WTaCN(112̄0) in P6̄m2, 5.8 Å slab by optB88-vdW (remark: doubtful: it includes the strain energy of another functional's geometry) → surface energy σ 3.4 J m-2
Ir₄TiLa₂Ge₃ in P4̄m2, Hᵢ×, 30-atom cell, μi = μi(pure element) by DFT-PBEsol → defect formation enthalpy ΔHf -0.2 eV
Hg₃AgSbO₆ in R3̄c by WC → calculated band gap 0.6 eV
InZnRhSr(112̄0) in R3m, 8.8 Å slab by DFT-r2SCAN → DOS within ~0.2 eV of EF 0.659 states/eV per atom
Y4ScS4 in I4/m, (101) surface, 9.1 Å film by DFT-PBEsol → surface energy σ 1.2 J m-2
LaCoC in P21/c by DFT-PBEsol → formation energy -0.3 eV per atom
TiNb2Cu in P4mm, (110) surface, 6.9 Å film by BEEF-vdW → DOS within ~0.2 eV of EF 1.118 states/eV per atom
Te₄O₉ in R3̄, Ge_Te (6-fold site), 1/8 substitution by r2SCAN+rVV10 → unit-cell edge length a 9.270 Å, unit-cell parameter c 14.00 Å, average distance from the dopant site to its 6 nearest neighbors 1.885 Å, ΔV/V (per-atom volumes) -3.903 %
ordered Ag₂HgGeTe₀.₅S₁.₅Se₂ in P1 by DFT-HSE06 (remark: doubtful: it includes the strain energy of another functional's geometry) → mixing energy relative to Ag₂HgGeS₂Se₂ and Ag₂HgGeTe₂Se₂ in the C2 structure 10.60 meV atom⁻¹
Ag₂CaGeF₈ in Cmmm by DFT (LDA) → calculated minimum direct band gap 1.608 eV
Sn₄PbTe₅ in C2/m, Ag_Sn (site 2 of 2), 1/12 substitution by PET-OMat-S (machine-learned potential) → ΔE_sub 0.4 eV
CuScLu₂O₆ in P1̄ by DFT-PBEsol → formation energy -2.8 eV per atom
ordered TlOCl₀.₅Br₀.₅ in Pmm2, two-dimensional (2D) nanosheet, 3-layer by rVV10 (remark: doubtful) → conduction band minimum below the vacuum level 7.5 eV
Bi₂Si₃O₈Br in P1, middle dopant–dopant configuration by DFT-r2SCAN → d_min(Br–Br) 3.585 Å
CrKS₂O₈ in P3̄ by optB88-vdW+U → maximum local spin moment 2.924 Bohr magnetons
Y₄Ge₂N in I4/mmm, Sn_Ge, 1/10 substitution by DFT-PBEsol → DOS within ~0.4 eV of EF 0.607 states/eV per atom